When substitutional tin (Sn_Ga) with additional hydrogen near the a-SiO<sub>2</sub>/a-InGaZnO<sub>4</sub> heterointerface (in the amorphous InGaZnO<sub>4</sub>, 2.6 Å away from interface 1) is calculated with HISS (remark: one site in one model; not checked against measurements), the binding energy of H relative to a free H atom (positive if bound), Fermi level at the VBM of amorphous InGaZnO<sub>4</sub> is 5.69 eV, the energy released on binding a free H atom, with the Fermi level at mid-gap of amorphous InGaZnO<sub>4</sub> is 3.92 eV and the binding energy of H relative to a free H atom (positive if bound), Fermi level at the CBM of amorphous InGaZnO<sub>4</sub> is 2.14 eV.
We ran HSE06 on V_O–H complex near the a-Al<sub>2</sub>O<sub>3</sub>/a-InGaZnO<sub>4</sub> interface (in the amorphous InGaZnO<sub>4</sub>, 1.6 Å away from interface 2) (remark: one site in one model; includes a wider rearrangement of the stack; not checked against measurements) and found that its energy released on binding a free H atom, with the defect in charge state +1 both before and after is 3.18 eV.
When a •Si≡C3 center with H added close to the interface of SiO<sub>2</sub> with (1-100)-oriented 4H-SiC (Δz = 0.4 Å into 4H-SiC from interface 2) is calculated with HISS (remark: one site in one model; a nearby site is lower; a lower state of another sort isn't counted; a lower structure may be missing; the same calculation in HSE06 missed its lab check), the energy released on binding a free H atom, with the defect in charge state 0 both before and after is 3.86 eV.